First-principles data

r²SCAN gives Al migration by the vacancy mechanism in TaB2 [P6/mmm] (on Ta's site, paired with a vacancy of Ta) a net Bader charge of the Al atom in the transition state of 2.27 e, a μ(Al) at the transition state of 0.0 Bohr magnetons, a saddle-point relaxation volume of 2.2 Å^3, a shortest Al-B interatomic distance at the saddle point of 2.20 Å and a shortest Al-Ta interatomic distance at the saddle point of 2.47 Å.